Calculated properties

| Compound | System | Theory | Remark | Result |
|---|---|---|---|---|
| bare TiN (100) substrate | C atom (in C4H10Ga; bonded to 2 H, C and Ga; one of 2 alike) of the adsorbed product of the step GaEt3 → GaEt2* + Et*, adsorbate coverage of 0.86 per nm² | r²SCAN+rVV10 | the product may have lower forms | shortest bond length C-H 1.09 Å; longest bond length C-H 1.11 Å; bond length C-C 1.53 Å; bond length C-Ga 2.02 Å; height above the adsorbate-free surface's top heavy atom 2.9 Å |
| the reaction H2O* → OH* + H* on Ru(0001) precovered with 3.1 Me-amd per nm² | 1.59 nm² cell, Me-amd: N,N'-dimethylacetamidinate | harmonic transition-state theory on RPBE//rev-vdW-DF2 | any barrier to entering the layer is left out | log10 of the reaction probability per collision from the gas (300 °C, if the layer doesn't block it) -7.6 |
| clean m-WO3(001) surface with an adsorbed Ru_3 cluster | lowest-energy structure found, unreacted with the surface | DFT (PBEsol) | the same calculation in r2SCAN+rVV10 missed its lab check; an atom lies within the surface; may include a change of the surface itself | energy to detach one atom as an isolated adatom 0.36 eV |
| plasma-free ALD of Rh metal on Rh(111) by successive pulses of [RhCl(CO)2]2, CH3CH2I and H2 | doses: 10 Pa for 2 s then 100 Pa for 10 s then 100 Pa for 10 s, with 5 s purges | a mean-field microkinetic model on rev-vdW-DF2 (worse than guessing on published processes) | this model missed its lab check; the model has no sink for the precursor's carbon, so any that stays limits growth; unlimited, CVD-like growth from an endless supply of gas | net Rh growth per cycle (300 °C) 10 atoms/nm²; net Rh growth per cycle (400 °C) 230 atoms/nm² |